Computed values

Mg₆Se₅S (P31m, no. 157) by r²SCAN -> bulk modulus 51 GPa
BaNd2Mn2O7 (I4/mmm) by r²SCAN -> bulk modulus 164 GPa
Sn₃InTe₄ (P4/mmm, no. 123) by r²SCAN+rVV10 -> bulk modulus 47 GPa
Zn₂SrAs₂ (P3̄m1, no. 164) by r²SCAN+rVV10 -> bulk modulus 64 GPa
CaNi₃C₄O₁₂ (R32, no. 155) by r²SCAN+U -> bulk modulus 129 GPa
Ni₄La₃ (Cmcm, no. 63) by r²SCAN+rVV10 -> bulk modulus 81 GPa
AuCs₃Si₄ (Pmmn, no. 59) by r²SCAN -> bulk modulus 20 GPa
MnAcO₃ (Pm3̄m, no. 221) by r²SCAN -> bulk modulus 187 GPa
β-vanadium(V) oxide by r²SCAN+D4 -> bulk modulus 59 GPa; vs experiment: V2O5 (Pmmn): bulk modulus 50 GPa
vanadium antimonate (I4₁md, no. 109) by r²SCAN -> bulk modulus 218 GPa
layered lithium niobite by r²SCAN+rVV10 -> bulk modulus 171 GPa
Ba3Mo2O7 (I4/mmm) by r²SCAN+U -> bulk modulus 129 GPa